Computed values

Crystal & Symmetry & Case & measured & Method & Result \\
\hline
HfNiSi₂ & P4/nmm & substitutional platinum impurity at the nickel site (Pt_{Ni}), 1 in 8 & - & r2SCAN meta-GGA & lattice constant a 3.680 Å; lattice constant c 8.831 Å; mean distance from the doped site to its 12 nearest neighbours 2.660 Å; change in volume per atom 1.228 % \\
NiAs-type titanium monosulfide & - & substitutional boron impurity at the sulfur site (B_{S}), 1 in 18 & - & r2SCAN meta-GGA & lattice constant a 3.275 Å; lattice constant c 6.347 Å; mean distance from the doped site to its 6 nearest neighbours 2.331 Å; change in volume per atom -0.590 % \\
V₆SnGe & Pm3̄ & - & - & r2SCAN meta-GGA & lattice constant a 4.838 Å \\
CsCl-type CoSi & Pm-3m & Li substituting for Si, 1 in 16 & - & r2SCAN meta-GGA & lattice constant a 2.752 Å; mean distance from the doped site to its 8 nearest neighbours 2.447 Å; change in volume per atom -1.152 % \\
V₁₀Ge₇ & P3̄1m & - & - & r2SCAN meta-GGA & lattice constant a 7.359 Å; lattice constant c 5.013 Å \\
YIr₃ & C2/m & - & - & r2SCAN meta-GGA & lattice constant a 9.180 Å; lattice constant b 5.252 Å; lattice constant c 9.192 Å; density 15.76 g/cm³; mean distance to the nearest neighbour 2.712 Å; β of the conventional cell 108.3 ° \\
SrCoGa₅ & P4/mmm & substitutional barium impurity at the strontium site (Ba_{Sr}), 1 in 4 & - & r2SCAN meta-GGA & lattice constant a 4.319 Å; lattice constant c 7.090 Å; mean distance from the doped site to its 12 nearest neighbours 3.161 Å; change in volume per atom 2.447 % \\
Ti4CuSi4 & C2/m & - & - & r2SCAN meta-GGA & lattice constant a 9.220 Å; lattice constant b 3.621 Å; lattice constant c 8.317 Å; density 4.682 g/cm³; mean distance to the nearest neighbour 2.425 Å; β of the conventional cell 110.2 ° \\
Heusler Co₂FeSi & - & - & a = 5.64 Å (298 K) & DFT (PBEsol) & lattice constant a 5.550 Å \\
In₄Ga₂Se₅S & P3m1 & - & - & r2SCAN+D3(BJ) & lattice constant a 3.904 Å; lattice constant c 24.80 Å \\
h-yttrium indium oxide & - & substitutional gadolinium impurity at the yttrium site (Gd_{Y}) (site 2 of 2), 1 in 6 & - & DFT (PBEsol) & lattice constant a 6.281 Å; lattice constant c 12.23 Å; mean distance from the doped site to its 7 nearest neighbours 2.369 Å; change in volume per atom 0.443 % \\
Al₂PAs & C2/m & substitutional germanium impurity at the phosphorus site (Ge_{P}), 1 in 12 & - & r2SCAN meta-GGA & lattice constant a 13.23 Å; lattice constant b 3.690 Å; lattice constant c 6.397 Å; mean distance from the doped site to its 6 nearest neighbours 2.610 Å; change in volume per atom 0.715 % \\
alpha-cristobalite GeO2 & P41212 & - & a = 4.99, c = 7.06 Å (α-cristobalite type) & HSE06 hybrid DFT & lattice constant a 5.095 Å; lattice constant c 7.224 Å \\
Fe3Co2Ga3 & R3m & - & - & DFT (PBEsol) & lattice constant a 3.995 Å; lattice constant c 19.67 Å \\
Ca5Ir3O12 & P-62m & In substituting for Ir, 1 in 6 & - & r2SCAN meta-GGA & lattice constant a 9.400 Å; lattice constant c 3.218 Å; mean distance from the doped site to its 6 nearest neighbours 2.170 Å; change in volume per atom 1.361 % \\
TaPd & P4/nmm & substitutional gadolinium impurity at the tantalum site (Gd_{Ta}), 1 in 16 & - & DFT (PBEsol) & lattice constant a 3.291 Å; lattice constant c 6.042 Å; mean distance from the doped site to its 14 nearest neighbours 3.028 Å; change in volume per atom 1.505 % \\
MgLa₂CBi & P4/mmm & substitutional tin impurity at the magnesium site (Sn_{Mg}), 1 in 6 & - & r2SCAN meta-GGA & lattice constant a 5.349 Å; lattice constant c 4.482 Å; mean distance from the doped site to its 2 nearest neighbours 2.429 Å; change in volume per atom 0.587 % \\
CoSi₄ & P3₁21 & substitutional arsenic impurity at the silicon site (As_{Si}) (site 2 of 3), 1 in 24 & - & r2SCAN meta-GGA & lattice constant a 5.747 Å; lattice constant c 7.228 Å; mean distance from the doped site to its 7 nearest neighbours 2.582 Å; change in volume per atom 0.878 % \\
Ba₂SrAg₆ & P6/mmm & substitutional lead impurity at the silver site (Pb_{Ag}), 5.56% Pb & - & r2SCAN meta-GGA & lattice constant a 8.390 Å; lattice constant c 4.298 Å; mean distance from the doped site to its 3 nearest neighbours 2.877 Å; change in volume per atom 1.661 % \\
lanthanum lutetium oxide & P6̄m2 & - & - & DFT (PBEsol) & lattice constant a 6.065 Å; lattice constant c 3.086 Å; density 6.113 g/cm³; mean distance to the nearest neighbour 2.288 Å; mean distance from Lu to its 6 nearest neighbours 2.257 Å \\
Y₂Ni₃ZnGe₄ & P4̄m2 & substitutional aluminum impurity at the zinc site (Al_{Zn}), 1 in 4 & - & r2SCAN meta-GGA & lattice constant a 4.039 Å; lattice constant c 9.964 Å; mean distance from the doped site to its 4 nearest neighbours 2.511 Å; change in volume per atom 0.185 % \\
LaY₅N₆ & C2/m & substitutional hafnium impurity at the yttrium site (Hf_{Y}) (site 2 of 3), 1 in 20 & - & r2SCAN meta-GGA & lattice constant a 6.069 Å; lattice constant b 10.51 Å; lattice constant c 6.052 Å; mean distance from the doped site to its 6 nearest neighbours 2.309 Å; change in volume per atom -1.129 % \\
Hf₄Co₇Ge₆ & Im3̄m & substitutional nickel impurity at the cobalt site (Ni_{Co}) (6-fold site), 14.3% Ni & - & r2SCAN meta-GGA & lattice constant a 7.802 Å; mean distance from the doped site to its 6 nearest neighbours 2.509 Å; change in volume per atom 0.877 % \\
YWN₂ & Pnma & substitutional oxygen impurity at the nitrogen site (O_{N}) (next to 3 W and 3 Y), 1 in 16 & - & r2SCAN meta-GGA & lattice constant a 5.720 Å; lattice constant b 3.195 Å; lattice constant c 10.48 Å; mean distance from the doped site to its 6 nearest neighbours 2.313 Å; change in volume per atom 0.059 % \\